Formula & Case & Method & Remark & Difference in zero-point energy between the separated products and the reactant state (products minus reactant) [eV] \\
\hline
2×1-reconstructed Si(001) with rebonded SB steps and no spectator adsorbates & reaction Cl* + H* → HCl(g) (recombinative desorption) at two neighbouring rebonded atoms at a step's foot (Si-Cl and Si-H), 4.73 nm² surface cell & r²SCAN+rVV10 & a structure isn't fully relaxed; other bonds change too; the steps were kept buckled, though a level form with spins is lower in some methods & -0.09 \\